Within r2SCAN, the (110) facet of tetragonal Al₂Rh₃Ta (P4/mmm, #123) is found to have an E_vac − E_F of 4.7 eV.
Within r2SCAN, Ir4Cu2Ga9 (R3) is found to have a total magnetic moment per atom of 0.0 μB per atom.
Within HSE06, trigonal As₂GaLu (P3m1, #156) is found to have a theoretical bandgap energy of 0.6 eV.
orthorhombic GaNTi₂ (Cmcm, #63) was studied in revTPSS, where its total magnetic moment per atom equals 0.0 μB per atom.
Within HSE06, triclinic GdO₂₄Sc₁₅ (P1, #1) is found to have a theoretical bandgap energy of 4.8 eV.
The (001) facet of tetragonal Ba₉Hg₂Te₉ (I4/mmm, #139) was studied in r²SCAN+rVV10, where its surface energy γ equals 0.2 J/m^2.
Within r²SCAN+rVV10, Ca4Zn4As2Te3Se2 (P-3m1) is found to have an enthalpy of formation of -1.2 eV atom⁻¹.
rhombohedral LuO₄Pa (R3̄m, #166) was studied in HSE06, where its enthalpy of formation equals -3.8 eV atom⁻¹.
Within r2SCAN, orthorhombic rhodium phosphate (Pnma, #62) is found to have a cell volume per atom of 11 Å³/atom.
Within r2SCAN, hexagonal Cu₃Ni₂Y (P6/mmm, #191) is found to have a compression modulus of 141 GPa.
Within HSE06, orthorhombic CO₄Ti (P2₁2₁2₁, #19) is found to have a theoretical minimum direct band gap of 4.36 eV.
Within r2SCAN, Hf2Pd2In (P42/mnm) (no spin) is found to have an enthalpy of formation of -0.7 eV atom⁻¹.
The (11-2) surface of Ti8P9 (C2/m) was studied in r2SCAN, where its surface energy γ equals 1.4 J/m^2.
orthorhombic CdN₂Si (Pna2₁, #33) was studied in an optimally tuned hybrid with spin-orbit coupling, where its theoretical bandgap energy equals 3.2 eV.
Within r2SCAN, ReC12As3N12F32 (P1) (remark: the magnetic order is undecided) is found to have a total magnetic moment per atom of 0.0 μB per atom.
The (102) facet of orthorhombic La₂O₆W (P2₁2₁2₁, #19) (against: GaAs) was studied in band alignment (HSE06, as a correction to r²SCAN) (remark: about 0.5 eV less on a face of like energy), where its HSE06 conduction band offset relative to GaAs equals 1.95 eV.